compound, space group, method, remark, highest zone-center phonon frequency [cm-1]
ordered InP0.5Sb0.5, P-4m2, PET-OMAD-S (machine-learned potential), without LO-TO splitting, 208